First-principles data

harmonic transition-state theory on r²SCAN+rVV10//rev-vdW-DF2 run on CH3OH + Cl → CH3O + HCl reaction with all species adsorbed on Mo(110) (remark: the same calculation in rev-vdW-DF2 missed its lab check on barriers; probably too high; no saddle, and the path may rise further) finished: log10 of the forward rate constant in s⁻¹ (200 °C, per site at unit coverages) = 0.4, log10 of the forward rate constant in s⁻¹ (300 °C, per site at unit coverages) = 2.8, log10 of the forward rate constant in s⁻¹ (400 °C, per site at unit coverages) = 4.4, log10 of the backward rate constant in s⁻¹ (300 °C, per site at unit coverages) = 9.7
harmonic transition-state theory on rev-vdW-DF2 run on surface reaction CH2NH(a) → CHNH(a) + H(a) on the N termination of ε-TaN(10-11) (remark: this method missed its lab check on barriers) finished: log10 of the forward rate constant in s⁻¹ (200 °C) = 8.1, log10 of the forward rate constant in s⁻¹ (300 °C) = 8.9, log10 of the forward rate constant in s⁻¹ (400 °C) = 9.5, log10 of the backward rate constant in s⁻¹ (300 °C, per site at unit coverages) = 2.7, log10 of the reaction probability per collision from the gas (300 °C) = 0.0
harmonic transition-state theory on RPBE//rev-vdW-DF2 run on the reaction RhCp(CO)* → Rh(Cp)* + CO* on Si-terminated MnP-type RhSi(011) (axes b < a < c) finished: log10 of the forward rate constant in s⁻¹ (200 °C) = 12.8, log10 of the forward rate constant in s⁻¹ (300 °C) = 12.7, log10 of the forward rate constant in s⁻¹ (400 °C) = 12.7, log10 of the backward rate constant in s⁻¹ (300 °C, per site at unit coverages) = 10.4
harmonic transition-state theory on RPBE//rev-vdW-DF2 run on reaction cyclo[CH2CH2CHCHCH]* → CpH* + H* on Si-terminated HfSi(210) (axes b < c < a) finished: log10 of the forward rate constant in s⁻¹ (200 °C) = 6.9, log10 of the forward rate constant in s⁻¹ (300 °C) = 8.0, log10 of the forward rate constant in s⁻¹ (400 °C) = 8.8, log10 of the backward rate constant in s⁻¹ (300 °C, per site at unit coverages) = 9.6
harmonic transition-state theory on optB88-vdW//rev-vdW-DF2 run on Mo(NH)(OH)Cl* → Mo(OH)Cl* + NH* on the Mo/N-terminated β-Mo2N(001) surface (remark: the same calculation in rev-vdW-DF2 missed its lab check on barriers; a much lower path may exist) finished: log10 of the forward rate constant in s⁻¹ (200 °C) = 0.0, log10 of the forward rate constant in s⁻¹ (300 °C) = 2.2, log10 of the forward rate constant in s⁻¹ (400 °C) = 3.7, log10 of the backward rate constant in s⁻¹ (300 °C, per site at unit coverages) = 2.3
harmonic transition-state theory on RPBE//rev-vdW-DF2 run on CH3NH2* dissociation to CH3* and NH2* on the Si termination of ZrSi2(021) (c < a < b setting) finished: log10 of the forward rate constant in s⁻¹ (200 °C) = 0.6, log10 of the forward rate constant in s⁻¹ (300 °C) = 3.0, log10 of the forward rate constant in s⁻¹ (400 °C) = 4.8, log10 of the backward rate constant in s⁻¹ (300 °C, per site at unit coverages) = -11.8, log10 of the reaction probability per collision from the gas (300 °C) = -10.5
harmonic transition-state theory on rev-vdW-DF2 run on decomposition of adsorbed Al(C2H5)2Cl to adsorbed Al(C2H5)Cl and adsorbed C2H5 on Al/Sc-terminated Al3Sc(111) (remark: this method missed its lab check on barriers) finished: log10 of the forward rate constant in s⁻¹ (200 °C) = 6.8, log10 of the forward rate constant in s⁻¹ (300 °C) = 7.7, log10 of the forward rate constant in s⁻¹ (400 °C) = 8.4, log10 of the backward rate constant in s⁻¹ (300 °C, per site at unit coverages) = 7.4, log10 of the reaction probability per collision from the gas (300 °C) = 0.0
harmonic transition-state theory on RPBE//rev-vdW-DF2 run on reaction Me-amd* + O* → CH3NC(CH3)NCH2* + OH* on Rh(111), Me-amd: N,N'-dimethylacetamidinate finished: log10 of the forward rate constant in s⁻¹ (200 °C, per site at unit coverages) = -0.9, log10 of the forward rate constant in s⁻¹ (300 °C, per site at unit coverages) = 1.5, log10 of the forward rate constant in s⁻¹ (400 °C, per site at unit coverages) = 3.2, log10 of the backward rate constant in s⁻¹ (300 °C, per site at unit coverages) = 2.8
harmonic transition-state theory on r²SCAN+rVV10//rev-vdW-DF2 run on the reaction Ru(hfac)* → Ru* + hfac* on Ru(0001), hfac: hexafluoroacetylacetonate (remark: the same calculation in rev-vdW-DF2 missed its lab check on barriers; an earlier saddle may be higher) finished: log10 of the forward rate constant in s⁻¹ (200 °C) = 9.6, log10 of the forward rate constant in s⁻¹ (300 °C) = 10.2, log10 of the forward rate constant in s⁻¹ (400 °C) = 10.6, log10 of the backward rate constant in s⁻¹ (300 °C, per site at unit coverages) = 9.2
harmonic transition-state theory on r²SCAN+rVV10//rev-vdW-DF2 run on reaction Ti(Cp)* → Ti* + (Cp)* on Si/Ti-terminated C54-TiSi2(131) (axes a < b < c) (remark: the same calculation in rev-vdW-DF2 missed its lab check on barriers; a much lower path may exist) finished: log10 of the forward rate constant in s⁻¹ (200 °C) = -7.2, log10 of the forward rate constant in s⁻¹ (300 °C) = -3.6, log10 of the forward rate constant in s⁻¹ (400 °C) = -1.1, log10 of the backward rate constant in s⁻¹ (300 °C, per site at unit coverages) = 4.5
harmonic transition-state theory on rev-vdW-DF2 run on the reaction cyclo[CH(SiCl2)CHCHCHCH]* → cyclo[CH(SiCl)CHCHCHCH]* + Cl* on Si-terminated NiSi2(111) (remark: this method missed its lab check on barriers) finished: log10 of the forward rate constant in s⁻¹ (200 °C) = 3.4, log10 of the forward rate constant in s⁻¹ (300 °C) = 5.1, log10 of the forward rate constant in s⁻¹ (400 °C) = 6.2, log10 of the backward rate constant in s⁻¹ (300 °C, per site at unit coverages) = 5.7
harmonic transition-state theory on r²SCAN+rVV10//rev-vdW-DF2 run on the reaction AlH3(N(CH3)3)* → AlH3* + N(CH3)3* on Al-terminated RuAl(100) precovered with 1.9 tmm per nm², 1.07 nm² cell, tmm: trimethylenemethane (remark: the same calculation in rev-vdW-DF2 missed its lab check on clean surfaces' barriers; no saddle was found on the path; may be too fast, as any rise to the separated fragments isn't counted) finished: log10 of the forward rate constant in s⁻¹ (200 °C) = 3.9, log10 of the forward rate constant in s⁻¹ (300 °C) = 5.9, log10 of the forward rate constant in s⁻¹ (400 °C) = 7.3, log10 of the reaction probability per collision from the gas (300 °C, if the layer doesn't block it) = 0.0
harmonic transition-state theory on r²SCAN+rVV10//rev-vdW-DF2 run on reaction AlH(CH3)2Cl* + NiCl* → Al(CH3)2Cl* + NiHCl* on the Al/Ni-terminated NiAl(110) surface (remark: the same calculation in rev-vdW-DF2 missed its lab check on barriers; only an estimate, as no saddle converged) finished: log10 of the forward rate constant in s⁻¹ (200 °C, per site at unit coverages) = 13.0, log10 of the forward rate constant in s⁻¹ (300 °C, per site at unit coverages) = 13.1, log10 of the forward rate constant in s⁻¹ (400 °C, per site at unit coverages) = 13.1, log10 of the backward rate constant in s⁻¹ (300 °C, per site at unit coverages) = 4.8
harmonic transition-state theory on RPBE//rev-vdW-DF2 run on the reaction CH3CH(CH3)NC(CH2)NCH(CH3)CH3* → CH3CH(CH3)NC(CH2)NC(CH3)CH3* + H* on Ni/Si-terminated NiSi(111) (remark: the barrier may be too low, as DFT didn't follow the whole path) finished: log10 of the forward rate constant in s⁻¹ (200 °C) = -1.0, log10 of the forward rate constant in s⁻¹ (300 °C) = 1.4, log10 of the forward rate constant in s⁻¹ (400 °C) = 3.0, log10 of the backward rate constant in s⁻¹ (300 °C, per site at unit coverages) = 3.7
harmonic transition-state theory on optB88-vdW//rev-vdW-DF2 run on elementary step CNH2* → NH2* + C* on Al3Ta(110) with Al termination (remark: the same calculation in rev-vdW-DF2 missed its lab check on barriers) finished: log10 of the forward rate constant in s⁻¹ (200 °C) = 6.3, log10 of the forward rate constant in s⁻¹ (300 °C) = 7.5, log10 of the forward rate constant in s⁻¹ (400 °C) = 8.4
harmonic transition-state theory on rev-vdW-DF2 run on CoCl2* + Al* → AlCl* + CoCl* on the Al/Co-terminated CoAl(110) surface (remark: this method missed its lab check on barriers; the saddle is only one stage's, and another may be higher; a lower minimum lies just before the saddle; DFT didn't follow the whole path) finished: log10 of the forward rate constant in s⁻¹ (200 °C, per site at unit coverages) = 12.3, log10 of the forward rate constant in s⁻¹ (300 °C, per site at unit coverages) = 12.4, log10 of the forward rate constant in s⁻¹ (400 °C, per site at unit coverages) = 12.4
harmonic transition-state theory on optB88-vdW//rev-vdW-DF2 run on surface reaction cyclo[C(CH2CH3)(SiH)CHCHCHCH](ads) → EtCp(ads) + SiH(ads) on Ru/Si-terminated RuSi(110) (CsCl structure) (remark: the same calculation in rev-vdW-DF2 missed its lab check on barriers) finished: log10 of the forward rate constant in s⁻¹ (200 °C) = 7.2, log10 of the forward rate constant in s⁻¹ (300 °C) = 8.4, log10 of the forward rate constant in s⁻¹ (400 °C) = 9.2, log10 of the backward rate constant in s⁻¹ (300 °C, per site at unit coverages) = 9.7
harmonic transition-state theory on optB88-vdW//rev-vdW-DF2 run on elementary step Me-amd_ads + NH3_ads → HMe-amd_ads + NH2_ads on the (111) facet of Ni, HMe-amd: N,N'-dimethylacetamidine, Me-amd: N,N'-dimethylacetamidinate (remark: the same calculation in rev-vdW-DF2 missed its lab check on barriers) finished: log10 of the forward rate constant in s⁻¹ (200 °C, per site at unit coverages) = 3.2, log10 of the forward rate constant in s⁻¹ (300 °C, per site at unit coverages) = 4.4, log10 of the forward rate constant in s⁻¹ (400 °C, per site at unit coverages) = 5.3, log10 of the backward rate constant in s⁻¹ (300 °C, per site at unit coverages) = 9.8
harmonic transition-state theory on optB88-vdW//rev-vdW-DF2 run on decomposition of adsorbed CH2C(C)NC to adsorbed CH2CC and adsorbed CN on Co/Si-terminated CoSi(100) (remark: the same calculation in rev-vdW-DF2 missed its lab check on barriers) finished: log10 of the forward rate constant in s⁻¹ (200 °C) = 4.5, log10 of the forward rate constant in s⁻¹ (300 °C) = 6.2, log10 of the forward rate constant in s⁻¹ (400 °C) = 7.5, log10 of the backward rate constant in s⁻¹ (300 °C, per site at unit coverages) = 9.4
harmonic transition-state theory on r²SCAN+rVV10//rev-vdW-DF2 run on reaction Ti(CH3CH(CH3)OH)(CH3CH(CH3)O)(NH)* → Ti(CH3CH(CH3)O)(NH)* + CH3CH(CH3)OH* on N/Ti-terminated TiN(100) (remark: the same calculation in rev-vdW-DF2 missed its lab check on barriers) finished: log10 of the forward rate constant in s⁻¹ (200 °C) = 9.6, log10 of the forward rate constant in s⁻¹ (300 °C) = 10.1, log10 of the forward rate constant in s⁻¹ (400 °C) = 10.4
harmonic transition-state theory on RPBE//rev-vdW-DF2 run on reaction AlH(CH3)2* + RhCl(PF3)2* → AlH(CH3)2Cl* + Rh(PF3)2* on the Al/Rh-terminated RhAl(110) surface (remark: a bond is so stretched that an adsorbate may be little more than its pieces; the barrier may be far too high, as the path may not begin at the reactant's lowest pose; only an estimate, as no saddle converged) finished: log10 of the forward rate constant in s⁻¹ (200 °C, per site at unit coverages) = -6.2, log10 of the forward rate constant in s⁻¹ (300 °C, per site at unit coverages) = -3.1, log10 of the forward rate constant in s⁻¹ (400 °C, per site at unit coverages) = -1.0, log10 of the backward rate constant in s⁻¹ (300 °C, per site at unit coverages) = -9.1
harmonic transition-state theory on r²SCAN+rVV10//rev-vdW-DF2 run on surface reaction SiH3SiH2_ads → SiH3_ads + SiH2_ads on CoSi2(111), Si termination (remark: the same calculation in rev-vdW-DF2 missed its lab check on barriers; a bond is so stretched that an adsorbate may be little more than its pieces; no saddle was found on the path) finished: log10 of the forward rate constant in s⁻¹ (200 °C) = 12.5, log10 of the forward rate constant in s⁻¹ (300 °C) = 12.7, log10 of the forward rate constant in s⁻¹ (400 °C) = 12.8
harmonic transition-state theory on rev-vdW-DF2 run on reaction AlH2(N(CH3)2)* → AlH2* + N(CH3)2* on Al-terminated γ-TiAl(110) (remark: this method missed its lab check on barriers) finished: log10 of the forward rate constant in s⁻¹ (200 °C) = 4.8, log10 of the forward rate constant in s⁻¹ (300 °C) = 6.3, log10 of the forward rate constant in s⁻¹ (400 °C) = 7.4, log10 of the backward rate constant in s⁻¹ (300 °C, per site at unit coverages) = 8.7, log10 of the reaction probability per collision from the gas (300 °C) = 0.0
harmonic transition-state theory on rev-vdW-DF2 run on CH2CNC* → CH2C* + CN* on Co(0001) (remark: this method missed its lab check on barriers) finished: log10 of the forward rate constant in s⁻¹ (200 °C) = 10.4, log10 of the forward rate constant in s⁻¹ (300 °C) = 11.0, log10 of the forward rate constant in s⁻¹ (400 °C) = 11.4, log10 of the backward rate constant in s⁻¹ (300 °C, per site at unit coverages) = 3.2
harmonic transition-state theory on r²SCAN+rVV10//rev-vdW-DF2 run on the reaction SiCH3* → CH3* + Si* on Si-terminated NbSi2(10-12) (remark: the same calculation in rev-vdW-DF2 missed its lab check on barriers; the surface itself rearranges) finished: log10 of the forward rate constant in s⁻¹ (200 °C) = -6.2, log10 of the forward rate constant in s⁻¹ (300 °C) = -2.9, log10 of the forward rate constant in s⁻¹ (400 °C) = -0.6, log10 of the backward rate constant in s⁻¹ (300 °C, per site at unit coverages) = -0.3
harmonic transition-state theory on optB88-vdW//rev-vdW-DF2 run on *AlClI2 → *AlI2 + *Cl on the Al/Ir-terminated IrAl(110) facet (remark: the same calculation in rev-vdW-DF2 missed its lab check on barriers; further bonds break past the saddle) finished: log10 of the forward rate constant in s⁻¹ (200 °C) = 4.1, log10 of the forward rate constant in s⁻¹ (300 °C) = 5.6, log10 of the forward rate constant in s⁻¹ (400 °C) = 6.6, log10 of the backward rate constant in s⁻¹ (300 °C, per site at unit coverages) = 12.4, log10 of the reaction probability per collision from the gas (300 °C) = 0.0
harmonic transition-state theory on RPBE//rev-vdW-DF2 run on *SiHI2 → *SiHI + *I on t-WSi2(112) (tetragonal phase, Si-terminated) (remark: the path may rise further; only an estimate, as no saddle converged) finished: log10 of the forward rate constant in s⁻¹ (200 °C) = 5.6, log10 of the forward rate constant in s⁻¹ (300 °C) = 6.7, log10 of the forward rate constant in s⁻¹ (400 °C) = 7.5, log10 of the backward rate constant in s⁻¹ (300 °C, per site at unit coverages) = 2.5
harmonic transition-state theory on r²SCAN+rVV10//rev-vdW-DF2 run on SiH2CH3* -> SiHCH3* + H* on δ-Ni2Si(100) with Ni termination, in the b < a < c setting (remark: the same calculation in rev-vdW-DF2 missed its lab check on barriers) finished: log10 of the forward rate constant in s⁻¹ (200 °C) = 9.3, log10 of the forward rate constant in s⁻¹ (300 °C) = 10.1, log10 of the forward rate constant in s⁻¹ (400 °C) = 10.6, log10 of the backward rate constant in s⁻¹ (300 °C, per site at unit coverages) = 13.1
harmonic transition-state theory on optB88-vdW//rev-vdW-DF2 run on elementary step CH3Cl* + * → CH3* + Cl* on W(110) (remark: the same calculation in rev-vdW-DF2 missed its lab check on barriers; a structure isn't fully relaxed) finished: log10 of the forward rate constant in s⁻¹ (200 °C) = 10.2, log10 of the forward rate constant in s⁻¹ (300 °C) = 10.7, log10 of the forward rate constant in s⁻¹ (400 °C) = 11.1, log10 of the backward rate constant in s⁻¹ (300 °C, per site at unit coverages) = -8.7, log10 of the reaction probability per collision from the gas (300 °C) = 0.0
harmonic transition-state theory on rev-vdW-DF2 run on H-loss step CH3NH* → CH2NH* + H* on the ScSi(010) slab (Sc/Si-terminated, bulk cell edges c < a < b) (remark: this method missed its lab check on barriers) finished: log10 of the forward rate constant in s⁻¹ (200 °C) = 1.1, log10 of the forward rate constant in s⁻¹ (300 °C) = 3.1, log10 of the forward rate constant in s⁻¹ (400 °C) = 4.6, log10 of the backward rate constant in s⁻¹ (300 °C, per site at unit coverages) = 6.9
harmonic transition-state theory on rev-vdW-DF2 run on BHN(C(CH3)(NCH(CH3)2))(CH(CH3)2)* → iPr-amd* + BH* on Cu(111), iPr-amd: N,N'-diisopropylacetamidinate (remark: this method missed its lab check on barriers) finished: log10 of the forward rate constant in s⁻¹ (200 °C) = -1.0, log10 of the forward rate constant in s⁻¹ (300 °C) = 1.4, log10 of the forward rate constant in s⁻¹ (400 °C) = 3.1, log10 of the backward rate constant in s⁻¹ (300 °C, per site at unit coverages) = 9.0
harmonic transition-state theory on rev-vdW-DF2 run on the reaction AlClI2* → AlI2* + Cl* on Al-terminated θ-CuAl2(001) (remark: this method missed its lab check on barriers) finished: log10 of the forward rate constant in s⁻¹ (200 °C) = 9.1, log10 of the forward rate constant in s⁻¹ (300 °C) = 9.7, log10 of the forward rate constant in s⁻¹ (400 °C) = 10.1, log10 of the backward rate constant in s⁻¹ (300 °C, per site at unit coverages) = 9.4, log10 of the reaction probability per collision from the gas (300 °C) = 0.0